r²SCAN+rVV10 gives monolayer In2SSe2 in the α-In2Se3 structure with atomic sequence Se–In–S–In–Se from bottom to top (in a form with sixfold metals and the middle anion off-centre, on the polar form's lattice) (remark: not checked against measurements) a total energy minus that of the polar structure of 51.67 meV per 5-atom cell.

DFT (PBEsol) predicts that an In2O3 monolayer (α-In2Se3 prototype) (in a form with sixfold metals and the middle anion centred (AbCaB), on the polar form's lattice) (remark: not checked against measurements) has a total energy minus that of the polar structure of -290.26 meV per 5-atom cell.

r2SCAN meta-GGA predicts that an α-In2Se3-type monolayer of AlInSe2Te with Se-Al-Te-In-Se stacking from the bottom (the polar form is the one with its fourfold metal below, in a form that is polar, but stacked as AbBaC, on its own relaxed lattice) (remark: not checked against measurements) has a total energy minus that of the polar structure of -17.68 meV per 5-atom cell.

DFT-LDA predicts that an α-In2Se3-type monolayer of AlGaSe2Te with Se-Al-Te-Ga-Se stacking from the bottom (the polar form is the one with its fourfold metal below, in a form that is polar, but stacked as AbBaC, on its own relaxed lattice) (remark: not checked against measurements; rough, as the gap is nearly or fully closed; the gap closes away from the polar form, so it's sensitive to the k-mesh; the polar form is unstable) has a total energy minus that of the polar structure of -29.13 meV per 5-atom cell.